ThMn12-type Be12Ti; GGA-PBE; a 7.338 angstrom; lattice parameter c 4.179 angstrom; ρ_calc 2.302 g/cm^3; nearest-neighbor distance averaged over all atoms 2.168 angstrom [experiment: a = 7.36, c = 4.195 Å (ThMn12 type), density = 2.26 g/cm³ (X-ray density)]
ordered Ge1.5Si1.5N4 (Cc), +1% (001) biaxial strain; GLLB-SC (remark: doubtful); harmonic mean of the directional hole effective masses 1.409 mₑ
BaSnZr2O6 (Pmm2), under biaxial strain of +1% in the (001) plane, other dimensions fixed; GGA-PBEsol (remark: doubtful); harmonic mean of the directional hole effective masses 2.307 mₑ
Ta2CrC3 (Immm); LDA; magnetic moment per atom 0.28 μB per atom
PbHfMoO6 (F-43m); GGA-PBEsol; average volume per atom 13.9 Å³/atom
Te (Pm-3m), shear strain of +3.38% between the [100] and [001] directions; PET-OMat-S (machine-learned potential); elastic strain energy 1.196 meV atom⁻¹; shear stress τ 0.382 GPa
Fe2MnNi (R-3m); GGA-PBEsol (remark: doubtful); ΔHf 0.02 eV per atom
Ag3Cu3Sn2 (Pm), -2% (001) biaxial strain; GGA-PBEsol; a 4.753 angstrom; lattice parameter b 4.400 angstrom; lattice parameter c 6.084 angstrom; ρ_calc 9.811 g/cm^3; nearest-neighbor distance averaged over all atoms 2.703 angstrom; minimum first-shell coordination distance d_min of Cu 2.674 angstrom
ScPb2TaO6 (Amm2), +2% biaxial strain in the (001) plane; rev-vdW-DF2; computed Eg 2.88 eV
ordered InP0.5As0.5 (P3m1); LDA; average volume per atom 26.1 Å³/atom
B20 CoGe (P213); GGA-PBE; average volume per atom 12.4 Å³/atom
WTiV2O8 (Cmmm); r²SCAN (remark: doubtful: it includes the strain energy of another functional's geometry); ΔHf -2.71 eV per atom